crystal & case & method & remark & quadrupole coupling C_Q of ¹⁷O [MHz] \\
\hline
amorphous InGaZnO4 of low density (5.24 g/cm³) & O atom (bonded to 2 Ga and 1 Zn at 1.83 to 1.94 Å), defect-free, quenched sample 4 & r2SCAN with semicore states & such values missed their lab check; a learned potential made the glass & 4.90 \\